DFT results

HSE06 gives a (101) slab of Y₈Al [No. 139] (8.7 Å film) a calculated bandgap energy of 0.00 eV.

PBEsol predicts that Ag substituting for Zn in SrZnGa [P63/mmc] (1 in 8) has an energy of substitution of 0.03 eV.

mTASK predicts that the (100) surface of PbS2 [Pnnm] (10.8 Å film) has a calculated smallest direct gap of 1.681 eV.

PBEsol gives Ba₂HgAs₂ [No. 36] a formation energy of -0.93 eV/atom.

HSE06 gives a (001) slab of Pt₂Ni₅ [No. 12] (5.7 Å film) (remark: doubtful: it includes the strain energy of another functional's geometry) a γ_surf of 1.78 J m⁻².

PBEsol predicts that a neutral native Hf interstitial (Hfᵢ) in Hf₃Ti₂Pt₃ [No. 193] (32-atom cell) has a DOS near E_F (about ±0.4 eV) of 0.981 states/eV per atom.

PBEsol predicts that Y₃GeTe₂ [No. 164] has a B_0 of 66 GPa.

LDA gives Ti at a substitutional site (Ti_Pd) in palladium (1 in 27) a DOS near E_F (about ±0.4 eV) of 1.459 states/eV per atom.

r2SCAN predicts that Sn3C2Si7 [Cm] has a DOS near E_F (about ±0.4 eV) of 0.232 states/eV per atom.

r2SCAN predicts that a neutral H interstitial (Hᵢ) in Ba₂VPO₇ [No. 8] (33-atom cell) has a calculated E_LUMO − E_HOMO of 1.276 eV.

r2SCAN gives a (100) slab of ordered AlP₀.₄Sb₀.₆ [No. 119] (6.2 Å film) an electron affinity (EA) of 5.00 eV.

r2SCAN predicts that Ta substituting for Nb in a sheet of NbTe3 (1 in 8) has a DOS near E_F (about ±0.4 eV) of 0.413 states/eV per atom.